Simulation summary

| Crystal | Space group | Case | Theory | Remark | Result |
|---|---|---|---|---|---|
| amorphous InGaZnO4 generated with a cooling rate of 3 K/ps | - | nearest metal to an H on metal at an O vacancy holding one H (charge +1) | r2SCAN ΔSCF | not checked against measurements; a learned potential made the glass; some sites include a lasting rearrangement of the glass | scatter (1σ) of the core-level Ga 2p binding-energy shift (over 10 sites where that is Ga) 0.25 eV; scatter (1σ) of the core-level Zn 2p binding-energy shift (over 9 sites where that is Zn) 0.28 eV |
| anatase titanium(IV) oxide | - | scandium dopant on a titanium site (Sc_Ti), charge 0, spin 1/2, about C2v symmetry, nucleus: Ti with 6 O at 1.83 to 2.09 Å, 2.09 Å from the atom with the most spin, mean of 2 alike | DFT-HSE06 | a lower, rearranged state exists | isotropic ⁴⁷Ti hyperfine coupling a 3.00 MHz; axial ⁴⁷Ti hyperfine coupling b (A∥ = a + 2b) -0.18 MHz; quadrupole coupling eQVzz/h of ⁴⁷Ti 22.9 MHz; field-gradient asymmetry η 0.41; net spin on the atom (in its Voronoi cell) -0.022 electrons; net s spin on the atom (in its PAW sphere) -0.001 electrons |
| gas-phase dissociation TaCl4(hfac)⁺ → TaCl3(hfac)⁺ + Cl | - | hfac: hexafluoroacetylacetonato | ωB97M-V//ωB97X-D3(BJ) | not checked against measurements | dissociation energy at 0 K 0.90 eV |
| zinc-blende GaP | F-43m | interstitial As | G₀W₀@r2SCAN + r2SCAN relaxation energies | a lower state may be missing; the guest may have taken a host atom's site; not converged with the cell's size; not checked against measurements | transition level above valence band (+1/0) 0.75 eV |
| Ge–Si bond scission in GeH(SiH3)2-SiH3, a molecular model of SiGe, via acidic hydrolysis with H3O⁺ in water | - | 1 M etchant, +3 explicit H2O, direct reaction, no adduct formed | ωB97M-V/SMD//B3LYP-D4 | this method missed its lab check | electronic energy of the reactant complex relative to the separated reactants -22.2 kJ/mol; electronic energy of the transition state relative to the separated reactants (Ge-O forms, Ge-Si breaks and 2 H transfers) 155.8 kJ/mol; electronic energy of the product complex relative to the separated reactants -4.8 kJ/mol |
| Si(110), with one H on each top Si atom, after replacing 7.2 H per nm² by I | - | reaction H(surface) + HI(g) → I(surface) + H2(g), 1.25 nm² cell | rev-vdW-DF2//r2SCAN+rVV10 | r2SCAN+rVV10 missed its lab check on metals; a rebuilt layer, which a real surface needn't reach | mean reaction energy (from zero up to this coverage) -0.65 eV; mean reaction energy (from 4.8 per nm² up to this coverage) -0.42 eV |
| o-hafnium(IV) oxide | Pca2_1, #29 | complex of hydrogen at an interstitial site and a tantalum dopant on a hafnium site (H_i–Ta_Hf), charge -2, C1 symmetry, local vibrational mode: the highest of 3 | DFT-r2SCAN | - | isotope shift of the harmonic wavenumber (D in place of the defect's H) -548.8 cm-1; harmonic H/D wavenumber ratio (D in place of the defect's H) 1.406 |
| H/Ge(111) at a coverage of one H on every top-layer Ge atom | - | etch step (*Ge)Ge(OH)3 + HF(g) → *GeH + GeF(OH)3(g) (HF breaking the last Ge-Ge back bond), 1.25 nm² supercell | r2SCAN+rVV10 | its k-points omit Γ, so the gap may be too wide | highest occupied level of the slab (before the step, relative to vacuum) -4.81 eV; lowest unoccupied level of the slab (before the step, relative to vacuum) -3.32 eV; highest occupied level of the slab (after the step, with any gaseous product gone, relative to vacuum) -4.69 eV |
| alpha-quartz SiO2 | P3221 | Hf on Si's site next to interstitial Cu, charge 0, spin 1/2, about C1 symmetry, nucleus: Cu with 2 O at 2.14 to 2.17 Å and 1 Hf at 2.61 Å, part of the defect and with the most spin | DFT-HSE06 | transition-metal guests' couplings missed their lab check; this charge is never the stable one; much of the isotropic part may be the PAW potential's error; the orbital term is left out, and may be large | isotropic ⁶³Cu hyperfine coupling a 4276 MHz |
| cuprite (red copper oxide) | - | nitrogen dopant on an oxygen site (N_O), spin magnetic moments of 2 and 1 μB in charge states +1 and 0, respectively | HISS | such values missed their lab check | vertical emission energy if radiative (electron capture at charge +1) 2.68 eV; vertical photoionization energy (hole release from charge +1) 0.18 eV |
| Hf(NEtMe)4 adsorbed on bare GaN(10-10) | - | molecular adsorption, coverage 0.55 nm⁻² | rev-vdW-DF2//r2SCAN+rVV10 | not checked against measurements; partly dissociated, with a bond stretched by over 18% | adsorption energy (negative if bound) -3.91 eV |
| freestanding anatase (I41/amd) TiO2 (101) slab with 6 cation layers | - | 2×1 cell with bare faces: 1 Y substituted for Ti, 1 H_i, 39 Å² cell, dopant layer = outermost cation layer | r2SCAN+rVV10 | this method missed its lab check | segregation energy from the film's middle (negative if favorable) -0.759 eV per Y |
| Na/Al co-doped rocksalt ZnO with 25% Na and 25% Al on the cation sites | - | fully relaxed, single Zn24Na12Al12O48 SQS | r2SCAN+rVV10 | - | mean Bader charge of Zn 1.31 e; mean Bader charge of Al 2.58 e; mean Bader charge of Na 0.85 e; mean Bader charge of O -1.51 e |
| clean mixed-dimer InP(001)-(2×4) surface | - | reaction CCl4(g) → CCl3* + Cl* (dissociative adsorption; CCl3 goes to the P atom and Cl to the In atom) at the two atoms of one dimer (bare In and bare P), surface cell area 2.77 nm² | RPBE//r2SCAN+rVV10 | r2SCAN+rVV10 missed its lab check on barriers | activation barrier (from the adsorbed state) 0.22 eV; transition-state energy (relative to the separated reactants) 0.34 eV; reverse barrier 1.80 eV; overall barrier (largest rise from any state to a later one) 0.34 eV |
| the reaction Ru(CH2CHCHCH2)(PhEt)* → Ru(cyclo[C(CHCH3)CHCHCHCHCH])(CH2CHCHCH2)* + H* on Ru(0001) precovered with 7.5 H per nm² | - | 1.59 nm² cell, PhEt: ethylbenzene | rev-vdW-DF2 | - | zero-point correction to the forward barrier -0.12 eV |
| m-zirconium(IV) oxide | - | iridium dopant on a zirconium site (Ir_Zr), charge +3, spin 2, about C1 symmetry, nucleus: Zr with 7 O at 2.04 to 2.26 Å, 3.23 Å from the atom with the most spin | DD-PBE0 on HSE06 geometries | not checked against measurements | quadrupole coupling eQVzz/h of ⁹¹Zr 23.8 MHz |